Computed values

compound; space group; functional; frequency of the lowest Γ-point optical mode (negative values denote imaginary frequencies) [cm^-1]
LaY₂Cu; P4mm; DFT (r2SCAN); 66.07